Calculated properties

Q: What does DFT (r2SCAN) give for Mg11Pt4In9 in Cmmm?
A: The formation energy is -0.42 eV per atom.

Q: What does r²SCAN+U give for K2Cu2IrO6 in R-3m?
A: The interband ε2 (3 eV) is 1.1 and the interband ε2 (5 eV) is 2.5.

Task: estimate the r²SCAN shifted to the HSE06 gap result for Li2GeAs2 in P21/c.
Answer: computed onset above band gap 0.36 eV, onset of direct absorption at 10 per μm 2.02 eV, direct absorption at 589 nm 12 per μm and efficiency of an ideal solar cell 0.5 μm thick by direct absorption 21.5 %

Task: estimate the r²SCAN+U result for Hg2I6RbU in R-3.
Answer: volume 47.7 Å³ per atom